First-principles data

Q: What does ωB97M-V with measured sublimation enthalpies give for the reaction Ru(C2H5)Cp(CO)2(g) + 7 (CH3)2NNH2(g) → Ru(s) + 7 CH3NCH2(g) + 7 HCN(g) + 2 CO(g) + 12 H2(g) (remark: this method missed its lab check)?
A: The reaction enthalpy at 298 K is 10.35 eV.

Task: estimate the ωB97M(2) with measured sublimation enthalpies result for the reaction Mo(PhEt)2(g) + 8 N2H4(g) → Mo(s) + 16 HCN(g) + 18 H2(g) (PhEt: ethylbenzene) (remark: the same calculation in ωB97M-V missed its lab check).
Answer: reaction enthalpy at 298 K 12.93 eV

Q: What does ωB97M-V with measured sublimation enthalpies give for the reaction IrCl(CO)3(g) + Al(CH3)2Cl(g) + 1/2 H2(g) → Ir(s) + Al(CH3)Cl2(g) + 3 CO(g) + CH4(g) (remark: this method missed its lab check)?
A: The reaction enthalpy at 298 K is -0.56 eV.

Task: estimate the ωB97M(2) with measured sublimation enthalpies result for the reaction Rh(hfac)(CO)2(g) + 2 CH3CH2OH(g) → Rh(s) + 2 CH2CO(g) + 3/2 C2H2(g) + 4 CO(g) + 6 HF(g) (hfac: hexafluoroacetylacetonate) (remark: the same calculation in ωB97M-V missed its lab check).
Answer: reaction enthalpy at 298 K 5.74 eV